According to r2SCAN+SOC, tetragonal Bi₄TaO₈Cl in P4/mmm has a spin splitting of the valence band of 0.00 meV, a valence-band spin-splitting constant of 0.00 eV Å, a conduction-band spin splitting of 0.00 meV and a linear spin-splitting coefficient of the conduction band of 0.00 eV Å.
At the r2SCAN+SOC level, orthorhombic Ag₈SiS₆ in Pna2₁ shows a spin splitting of the valence band of 0.00 meV, a valence-band spin-splitting constant of 0.10 eV Å and a conduction-band spin splitting of 0.00 meV.
According to r2SCAN+SOC, tetragonal MgH₂ has a spin splitting of the valence band of 0.00 meV, a valence-band spin-splitting constant of 0.00 eV Å, a conduction-band spin splitting of 0.00 meV and a linear spin-splitting coefficient of the conduction band of 0.00 eV Å.
According to r2SCAN+SOC, tetragonal AgPdAuF₆ in P4₂nm has a spin splitting of the valence band of 17 meV, a conduction-band spin splitting of 6 meV and a linear spin-splitting coefficient of the conduction band of 0.16 eV Å.
According to r2SCAN+SOC, RbCaAsO4 in Cmcm has a spin splitting of the valence band of 0.00 meV, a valence-band spin-splitting constant of 0.00 eV Å, a conduction-band spin splitting of 0.00 meV and a linear spin-splitting coefficient of the conduction band of 0.00 eV Å.
According to r2SCAN+SOC, Ca2ZnN2 in C2/m has a spin splitting of the valence band of 0.00 meV, a valence-band spin-splitting constant of 0.00 eV Å, a conduction-band spin splitting of 0.00 meV and a linear spin-splitting coefficient of the conduction band of 0.00 eV Å.
According to r2SCAN+SOC, monoclinic NaH₃Se₂O₆ in P2₁/c has a spin splitting of the valence band of 0.00 meV, a valence-band spin-splitting constant of 0.00 eV Å, a conduction-band spin splitting of 0.00 meV and a linear spin-splitting coefficient of the conduction band of 0.00 eV Å.
According to r2SCAN+SOC, triclinic Na₂Pd(SeO₄)₂ in P1̄ has a spin splitting of the valence band of 0.00 meV, a valence-band spin-splitting constant of 0.00 eV Å, a conduction-band spin splitting of 0.00 meV and a linear spin-splitting coefficient of the conduction band of 0.00 eV Å.